## monoclinic La$_{6}$As$_{5}$Te (C2/m, #12)
r2SCAN+rVV10 results
bulk modulus: 70 GPa

## orthorhombic TiVO$_{4}$ (C222$_{1}$, #20)
r2SCAN+U+rVV10 results
E$_{form}$: -2.85 eV/atom

## monoclinic Ca(SCN)$_{2}$ (C2/c, #15)
HSE results
net magnetization: 0.00 μB/atom

## hexagonal La$_{3}$CuGeSe$_{7}$ (P6$_{3}$, #173)
r2SCAN+rVV10 results
shear modulus G: 30 GPa
Young modulus: 78 GPa

## shandite-type Ni$_{3}$Sn$_{2}$S$_{2}$ (R$\bar{3}$m, #166), (0001) facet, without spin polarization
r²SCAN results
electron work function: 4.71 eV

## RaTi2O5 (Pnma)
HSE results
net magnetization: 0.00 μB/atom

## W7Mo (P4/mmm)
r²SCAN results
shear modulus G: 155 GPa
Young modulus: 400 GPa

## triclinic PbTi$_{7}$O$_{16}$ (P1, #1)
r2SCANh results
theoretical smallest direct band-gap energy E$_{g}$,dir: 3.50 eV
theoretical E$_{g}$ (with SOC): 3.42 eV
crystallographic density D$_{x}$: 4.99 g/cc
E$_{compound}$ − E$_{competing}$ phases: 34 meV atom⁻¹

## Ti2MnNiLi2O8 (No. 12)
r2SCAN+U results
crystallographic density D$_{x}$: 4.07 g/cc
E$_{compound}$ − E$_{competing}$ phases: 30 meV atom⁻¹

## tetragonal V$_{2}$Ru$_{3}$In (P4/mmm, #123), (001) facet
r²SCAN results
E$_{ads}$ of H$_{2}$O (r2SCAN): -0.31 eV
E$_{ads}$ of NH$_{3}$ (r2SCAN): -0.40 eV
r2SCAN adsorption energy difference (H$_{2}$O minus NH$_{3}$): 0.085 eV

## Sn3GeTe4 (R3m)
r2SCAN+rVV10 results
bulk modulus: 37 GPa

## cubic BaTiO$_{3}$, without spin polarization
r2SCAN+rVV10 results
crystallographic density D$_{x}$: 6.13 g/cc
atomisation energy per atom: 6.62 eV/atom
experimental value: BaTiO3 (cubic, Pm-3m): density = 6.02 g/cm³